DFT results

[r2SCAN+rVV10] monoclinic Sr3MgCu3 in P21/m, point defect v_Sr^{0} (6-fold site), 28-atom cell, from the pure elements: formation enthalpy = 1.82 eV